DFT results

* MgY₂Sc(110) surface (P4mm), 12.4 Å thick film: r²SCAN mean NN distance 3.159 Å, film thickness (nucleus to nucleus) 10.35 Å, closest atom–atom distance 2.988 Å
* Mo₂S₃Te (Pmc2₁), freestanding sheet, 1 layer thick: r2SCAN+rVV10 mean NN distance 2.451 Å, geometric thickness (center to center of the outermost atoms) 3.481 Å, lattice parameter a 3.261 Å, b-axis length 5.613 Å
* Ba₃Ga₂Si₄(110) surface (C2/m), 7.9 Å thick film: r²SCAN mean NN distance 2.716 Å, film thickness (nucleus to nucleus) 7.037 Å, closest atom–atom distance 2.354 Å
* AgPbSeF(100) surface (P4/nmm), 6.1 Å thick film: HSE mean NN distance 2.532 Å, film thickness (nucleus to nucleus) 4.276 Å, closest atom–atom distance 2.272 Å
* Hf2CSn (R3m), (11-20) surface, 4.9 Å film: r²SCAN mean NN distance 2.347 Å, film thickness (nucleus to nucleus) 3.234 Å, closest atom–atom distance 2.100 Å
* TiVAl₂(110) surface (P4/mmm), 7.7 Å thick film: r²SCAN mean NN distance 2.662 Å, film thickness (nucleus to nucleus) 5.873 Å, closest atom–atom distance 2.575 Å
* Fe₂Ir(110) surface (C2/m), 5.3 Å thick film: r²SCAN mean NN distance 2.479 Å, film thickness (nucleus to nucleus) 4.377 Å, closest atom–atom distance 2.440 Å
* Ru2Ir3Co2 (C2/m), (100) surface, 4.3 Å film: r²SCAN mean NN distance 2.518 Å, film thickness (nucleus to nucleus) 3.415 Å, closest atom–atom distance 2.507 Å